Simulation summary

ZnSrBaP₂(100) surface in Cmc2₁, d_slab = 6.4 Å / sX-LDA / calculated lowest direct band-gap energy E_dir: 1.237 eV
zinc-blende InAs in F-43m, neutral In vacancy, 32-atom cell / HSE06 hybrid DFT / net μ_spin per cell: 3 Bohr magnetons / highest spin magnetic moment among all atomic sites: 0.223 Bohr magnetons
ordered InTe₀.₅Se₀.₅ in P3̄m1 / HSE12s / calculated energy gap: 0.9 eV
Pd₅VAs in P4/mmm, antimony dopant on an arsenic site (Sb_As), substituted fraction x = 1/4 / DFT (PBEsol) / substitutional energy: 0.4 eV
MoCa₂O₅(100) surface in C2, d_slab = 8.6 Å / DFT (PBEsol) / valence band maximum below the vacuum level: 5.4 eV
TaHfSe in P4/nmm, neutral hafnium vacancy defect (Vac_Hf), supercell size: 24 atoms, reference: pure elements / rVV10 / ΔEf: 2.4 eV
ZnPd₆La₂ in P3̄m1, neutral boron at an interstitial site (Bᵢ), supercell size: 27 atoms, reference: pure elements / SOGGA11 (remark: doubtful: it includes the strain energy of another functional's geometry) / ΔEf: 0.9 eV
V8Al in I4/mmm / MACE-MPA-0 (machine-learned potential) / bulk modulus B: 156 GPa
Ni₄Ru(001) surface in Immm, d_slab = 18.6 Å / SevenNet-0 (machine-learned potential) / surface energy per unit area: 2.1 J/m2
ordered GaP₀.₅Sb₀.₅(010) surface in Cm, d_slab = 6.1 Å / PBEsol+D3(BJ) / electron affinity χ: 4.7 eV
Al₂Ga₂Co₃(0001) surface in R3̄m, d_slab = 6.4 Å / HSE06 hybrid DFT (remark: doubtful) / electron work function: 4.6 eV
KNa2P in Pmmn, neutral F interstitial, 32-atom cell, from the pure elements / SevenNet-l3i5+D3(BJ) (machine-learned potential) / ΔEf: -4.5 eV
Al₄AuSc₅(101) surface in P4/mmm, d_slab = 9.9 Å / BEEF-vdW / density of electronic states g(E) within roughly 0.2 eV on either side of the Fermi level: 0.834 states/eV per atom
Sn3PtS4Se4 in P3m1, Al substituting for Sn (site 1 of 3), 1 in 9 / HSE06 hybrid DFT (remark: doubtful: it includes the strain energy of another functional's geometry) / substitutional energy: -0.5 eV
CoRuCaSi₂(100) surface in I4̄m2, d_slab = 8.0 Å / WC (remark: doubtful: it includes the strain energy of another functional's geometry) / surface energy per unit area: 2.2 J/m2
ordered Sc₀.₅Ga₀.₅N in R3̄m, neutral antisite gallium on the scandium sublattice (Ga_Sc), calculated in a cell of 28 atoms / DD-PBE0 / calculated largest energy gap near the Fermi level: 2.555 eV / calculated energy gap between occupied and unoccupied states: 2.555 eV